{"compound": "the gas-phase reaction [Ga(OMe)3]2 → 2 Ga(OMe)3", "method": "r2SCAN-D4//PBE0-D3(BJ)", "remark": "not checked against measurements", "298 K dissociation enthalpy [kJ mol⁻¹]": 204.1}
{"compound": "gas-phase reaction [Hf(NH2)4]2 → 2 Hf(NH2)4", "method": "CCSD(T)//PBE0-D3(BJ)", "remark": "not checked against measurements", "298 K dissociation enthalpy [kJ mol⁻¹]": 175.2}
{"compound": "the gas-phase reaction [B(NHtBu)3]2 → 2 B(NHtBu)3", "method": "PBE0-D3(BJ)", "remark": "not checked against measurements; a species has a lower, rearranged form; the dimer is a loose pair", "298 K dissociation enthalpy [kJ mol⁻¹]": 30.4, "ΔS of reaction at T = 298 K and p = 1 bar [J/(mol K)]": 202}
{"compound": "the gas-phase reaction [La(NHtBu)3]2 → 2 La(NHtBu)3", "method": "ωB97M(2)//PBE0-D3(BJ)", "remark": "not checked against measurements", "298 K dissociation enthalpy [kJ mol⁻¹]": 220.7}